formula & case & method & remark & result \\
\hline
dehydrated a-SiO2 surface carrying free OH groups (1.4 per nm²) alongside strained, exposed Si atoms & C atom (bonded to 3 C and Hf; one of 2 alike) of intact adsorbed Hf(MeCp)2Me(OMe), coverage 0.69 × 10¹⁴ cm⁻² & r2SCAN+rVV10 & one small patch, and a learned potential made the glass; the surface is metastable, as it has a lower form & length of the shortest carbon–carbon bond 1.41 Å; largest bonded C–C distance 1.49 Å; bonded C–Hf distance 2.58 Å; Δz above the uppermost heavy atom of the adsorbate-free surface -1.0 Å \\
gaseous 1-ethylcyclopentadiene (EtCpH) & C atom (bonded to 3 C), isolated-molecule calculation & r2SCAN+rVV10 & - & length of the shortest carbon–carbon bond 1.35 Å; largest bonded C–C distance 1.50 Å \\